Calculated properties

Q: What does PBEsol give for monoclinic Co4IrPdPt2 (P2/m, No. 10) (superlattice with 1/1 periodicity)?
A: The mean distance from Ir to its 12 nearest neighbours is 2.621 Å and the mean distance from Pd to its 12 nearest neighbours is 2.627 Å.